DFT results

1. ordered Cd$_{0.4}$Zn$_{0.6}$S$_{0.2}$Te$_{0.8}$ (space group R3m, rhombohedral): DFT-HSE06 ΔE$_{f}$ -0.60 eV atom⁻¹
2. Sc$_{8}$As$_{3}$SeS$_{4}$ (space group R-3m, rhombohedral), P-on-As substitution (PAs), 1 in 6: DFT-PBEsol density of states N(E) averaged over approximately E$_{F}$ ± 0.4 eV 0.404 states/eV per atom
3. GaNi$_{2}$V (space group P4/mmm, tetragonal): DFT-r2SCAN density of states N(E) averaged over approximately E$_{F}$ ± 0.2 eV 0.913 states/eV per atom, avg. Fermi velocity v$_{F}$ 3.232 10⁵ m/s
4. Cr$_{6}$W$_{7}$(10-11) (space group R-3m, rhombohedral), 8.2 Å film: DFT-HSE06 (remark: doubtful: it includes the strain energy of another functional's geometry) surface energy σ 3.52 J m-2
5. Co$_{3}$Fe$_{2}$Mn$_{2}$(100) (space group Imm2, orthorhombic), 6.1 Å film: DFT-r2SCAN density of states N(E) averaged over approximately E$_{F}$ ± 0.2 eV 0.865 states/eV per atom, degree of spin polarisation around E$_{F}$ -43.52 %, largest local spin magnetic moment μ$_{spin}$ 3.856 μ_B
6. K2HgSnTe4 (space group I-42m): DFT-r2SCAN average volume per atom 35.2 Å^3/atom
7. Pt$_{4}$Yb$_{3}$ (space group R-3, rhombohedral), Au-on-Pt substitution (AuPt) (site 1 of 3), 1 in 16: DFT-HSE06 (remark: doubtful: it includes the strain energy of another functional's geometry) substitutional energy 0.23 eV
8. CuAuNiCoN (space group Pmmm, orthorhombic): DFT-r2SCAN net magnetization 0.38 μB per atom